Calculated properties

Within r²SCAN, MgSbAsO6 (P-31c) is found to have a rms displacement along one axis at 0 K (Mg) of 0.054 Å, a rms displacement along one axis at 0 K (Sb) of 0.029 Å, a rms displacement along one axis at 0 K (As) of 0.032 Å and a rms displacement along one axis at 0 K (O) of 0.051 Å.

Within r²SCAN, cubic BaSnO3 (Pm-3m) is found to have a rms displacement along one axis at 0 K (Ba) of 0.035 Å, a rms displacement along one axis at 0 K (Sn) of 0.028 Å and a rms displacement along one axis at 0 K (O) of 0.061 Å.

CoIn3 (P4_2/mnm, No. 136) was studied in r²SCAN, where its rms displacement along one axis at 0 K (Co) equals 0.042 Å and its rms displacement along one axis at 0 K (In) equals 0.042 Å.

Co3GaAl2 (P4/mmm, No. 123) was studied in r²SCAN, where its rms displacement along one axis at 0 K (Co) equals 0.037 Å, its rms displacement along one axis at 0 K (Ga) equals 0.037 Å and its rms displacement along one axis at 0 K (Al) equals 0.045 Å.

Within r²SCAN, BaSrSiO4 (P2_12_12_1, No. 19) is found to have a rms displacement along one axis at 0 K (Ba) of 0.036 Å, a rms displacement along one axis at 0 K (Sr) of 0.040 Å, a rms displacement along one axis at 0 K (Si) of 0.041 Å and a rms displacement along one axis at 0 K (O) of 0.062 Å.

Within r2SCAN+rVV10, BaAl2Te4 (P4/nbm, No. 125) is found to have a rms displacement along one axis at 0 K (Ba) of 0.044 Å, a rms displacement along one axis at 0 K (Al) of 0.055 Å and a rms displacement along one axis at 0 K (Te) of 0.042 Å.

rhombohedral CoZrF6 was studied in r2SCAN+U, where its rms displacement along one axis at 0 K (Co) equals 0.042 Å, its rms displacement along one axis at 0 K (Zr) equals 0.037 Å and its rms displacement along one axis at 0 K (F) equals 0.070 Å.

Ba2CaAg2S4 (C2/m, No. 12) was studied in r2SCAN+rVV10, where its rms displacement along one axis at 0 K (Ag) equals 0.049 Å, its rms displacement along one axis at 0 K (Ba) equals 0.039 Å, its rms displacement along one axis at 0 K (Ca) equals 0.052 Å and its rms displacement along one axis at 0 K (S) equals 0.054 Å.

Within r²SCAN, YCu3O2(SeO3)2Cl (Pmmn, No. 59) is found to have a rms displacement along one axis at 0 K (Y) of 0.037 Å, a rms displacement along one axis at 0 K (Cu) of 0.045 Å, a rms displacement along one axis at 0 K (Se) of 0.038 Å, a rms displacement along one axis at 0 K (Cl) of 0.081 Å and a rms displacement along one axis at 0 K (O) of 0.060 Å.

KMoSbO5 (P21/c) was studied in r²SCAN, where its rms displacement along one axis at 0 K (K) equals 0.063 Å, its rms displacement along one axis at 0 K (Mo) equals 0.040 Å, its rms displacement along one axis at 0 K (Sb) equals 0.038 Å and its rms displacement along one axis at 0 K (O) equals 0.070 Å.

FeSn2(CN)6 (P-3, No. 147) was studied in r2SCAN+rVV10, where its rms displacement along one axis at 0 K (Fe) equals 0.041 Å, its rms displacement along one axis at 0 K (Sn) equals 0.042 Å, its rms displacement along one axis at 0 K (C) equals 0.062 Å and its rms displacement along one axis at 0 K (N) equals 0.074 Å.

Within r²SCAN, TlPrMo2O8 (P4/nnc, No. 126) is found to have a rms displacement along one axis at 0 K (Tl) of 0.049 Å, a rms displacement along one axis at 0 K (Pr) of 0.034 Å, a rms displacement along one axis at 0 K (Mo) of 0.036 Å and a rms displacement along one axis at 0 K (O) of 0.064 Å.

Within r²SCAN, Pt8In2As (P4/mmm, No. 123) is found to have a rms displacement along one axis at 0 K (Pt) of 0.031 Å, a rms displacement along one axis at 0 K (In) of 0.035 Å and a rms displacement along one axis at 0 K (As) of 0.037 Å.

Within r2SCAN+U, spinel Co2SiO4 is found to have a rms displacement along one axis at 0 K (Co) of 0.039 Å, a rms displacement along one axis at 0 K (Si) of 0.039 Å and a rms displacement along one axis at 0 K (O) of 0.051 Å.

Sr2SnIrO6 (P2_1/c, No. 14) was studied in r²SCAN, where its rms displacement along one axis at 0 K (Sr) equals 0.040 Å, its rms displacement along one axis at 0 K (Sn) equals 0.029 Å, its rms displacement along one axis at 0 K (Ir) equals 0.025 Å and its rms displacement along one axis at 0 K (O) equals 0.059 Å.

Within r2SCAN+rVV10, herzenbergite (SnS) is found to have a rms displacement along one axis at 0 K (Sn) of 0.045 Å and a rms displacement along one axis at 0 K (S) of 0.056 Å.